Within DFT (r2SCAN), Au1 Ga1 Pd2 (P4/mmm, tetragonal) is found to have a colour parameter L* of 80, a color coordinate a* of 1, a b* (CIELAB color) of 6 and a chroma in the CIE L*a*b* colour space of 6.